Simulation summary

otherwise clean Si(001)-2×1, reaction GeH3* → GeH2* + H* (decomposition of an adsorbed fragment; the group's H moves to a surface Si atom that is three or more bonds from its site, and its Ge atom bonds to a surface Si atom that is two bonds from its site) at the two atoms of one dimer (Ge-GeH3 and Ge-H), 2.36 nm² cell by HSE06-D3(BJ)//r2SCAN+rVV10 (remark: not checked against measurements; a bare dimer is flat rather than buckled in some state) -> reaction energy -0.75 eV, reaction energy (to the product, at the best site found) -1.01 eV
4H-SiC(0001) covered with H, reaction AlCH3(g) + H* → AlH(CH3)* (insertion in a surface bond) at a surface Si atom, 0.98 nm² supercell by RPBE//r2SCAN+rVV10 (remark: not checked against measurements) -> adsorption energy before reaction (negative if bound) 0.10 eV, reaction energy (from the separated reactants to the product) -0.80 eV
monoclinic ZrO2 in P21/c, interstitial C, charge -1, spin 1/2, about C1 symmetry, nucleus: O with 4 Zr at 2.13 to 2.34 Å, 2.62 Å from the atom with the most spin by PBEsol on HSE06 geometries (remark: this charge is never the stable one) -> isotropic ¹⁷O hyperfine coupling a -3.49 MHz, axial ¹⁷O hyperfine coupling b (A∥ = a + 2b) -3.14 MHz, quadrupole coupling eQVzz/h of ¹⁷O -0.61 MHz, net spin on the atom (in its Voronoi cell) 0.022 electrons
gas-phase electron-impact dissociative ionization Sn(NCO)4 + e⁻ → NCO⁺ + Sn(NCO)3 + 2e⁻ by PBE0-D3(BJ)//ωB97X-D3(BJ) (remark: not checked against measurements) -> thermochemical threshold energy at 0 K 15.19 eV
isolated P⁰–Ni⁰ atom pair, lowest-energy electronic solution found, vs. two non-interacting atoms by scalar-relativistic r2SCAN (remark: not checked against measurements) -> interaction energy (0.2 Å apart) 8010.3 eV, interaction energy (0.25 Å apart) 5045.7 eV, interaction energy (0.3 Å apart) 3294.7 eV, interaction energy (0.35 Å apart) 2229.4 eV, interaction energy (0.4 Å apart) 1548.2 eV, interaction energy (0.45 Å apart) 1104.9 eV
gaseous C6H6, 10 Pa in 100 Pa of N2 by unimolecular rate theory on PBE0-D3(BJ) (remark: the same calculation in ωB97M-V missed its lab check on main-group rates; faster routes may be missing) -> log10 of an upper bound on the total one-step unimolecular decomposition rate in s⁻¹ (100 °C) -46.3, log10 of an upper bound on the total one-step unimolecular decomposition rate in s⁻¹ (200 °C) -32.8, log10 of an upper bound on the total one-step unimolecular decomposition rate in s⁻¹ (300 °C) -23.9, log10 of an upper bound on the total one-step unimolecular decomposition rate in s⁻¹ (400 °C) -17.7
HfO2 (Pbcn, SG 60), in-plane lattice fixed to the polar phase's (001) plane at -3% biaxial strain, most stable orientation of this phase by LDA (remark: not checked against measurements) -> theoretical band gap 4.84 eV
near-interface oxygen vacancy in a-Al2O3/a-InGaZn4O7, interface 2, depth 3.8 Å into a-InGaZn4O7, CN(Ga) = 1, CN(In) = 1, CN(Zn) = 1, Fermi energy at the a-InGaZn4O7 VBM, molecular O2 as reference by r2SCAN (remark: one site in one model; the defect moves or rebonds away from this site; a nearby site is lower; a lower state of another sort isn't counted; not converged with the cell's size; a lower structure may be missing; not checked against measurements) -> formation energy (charge +2) 2.55 eV